First-principles data

With r²SCAN+rVV10, we obtain for LuO(NO3) [Aem2, orthorhombic] an electron mass (along b) of 2.3 m_e, an electron mass (along c) of 3.5 m_e and an electron mass (along a) of 3.7 m_e.
Calculations on Li2CaCdCl6 [R3, rhombohedral] with r2SCAN yield an electron mass (in the ab plane) of 0.74 m_e and an electron mass (along c) of 0.73 m_e.
Calculations on PmSmY2N4 [P2/m] with r2SCAN yield an electron mass (at 9° from [101]) of 0.19 m_e and an electron mass (across that direction) of 0.18 m_e.
With r2SCAN, we obtain for PuTa4O12 [I4/mmm, tetragonal] an electron mass (in the ab plane) of 30 m_e and an electron mass (along c) of 32 m_e.
Calculations on LiY5S8 [I-4] with r2SCAN yield an electron mass (in the ab plane) of 0.69 m_e and an electron mass (along c) of 0.96 m_e.
With r²SCAN+rVV10, we obtain for Pu2I2Cl3 [C2/m, monoclinic] an electron mass (along b) of 16 m_e, an electron mass (at 2° from the normal to the ab plane) of 17 m_e and an electron mass (at 2° from a) of 47 m_e.
With r²SCAN+rVV10, we obtain for Ca2CdAsP [Cmc21] an electron mass (along a) of 0.21 m_e, an electron mass (along c) of 0.57 m_e and an electron mass (along b) of 0.62 m_e.
Calculations on Cs2SiH5F [I4mm, tetragonal] with r2SCAN yield an electron mass (in the ab plane) of 0.55 m_e and an electron mass (along c) of 0.61 m_e.
Calculations on LaHS [P6_3/mmc, hexagonal] with r2SCAN yield an electron mass (in the ab plane) of 0.49 m_e and an electron mass (along c) of 0.46 m_e.
Calculations on RbCeON [R3m] with r2SCAN yield an electron mass (in the ab plane) of 9.4 m_e.
With r²SCAN+rVV10, we obtain for RbBeScSe3 [Cmcm, orthorhombic] an electron mass (along a) of 0.36 m_e, an electron mass (along c) of 1.4 m_e and an electron mass (along b) of 3.5 m_e.
With r2SCAN, we obtain for Li2PbTeO6 [R3] an electron mass (in the ab plane) of 0.55 m_e and an electron mass (along c) of 0.43 m_e.